Computed values

formula	system	theory	remark	emission FWHM at 0 K for electron capture in charge state +2 [eV]
wurtzite gallium mononitride	antisite nitrogen on the gallium sublattice (NGa), spin state with total moment 0 μB for defect charge +2 and 1 μB for defect charge +1, metastable form of the defect at charge +1	DFT (r2SCAN)	such values missed their lab check	0.40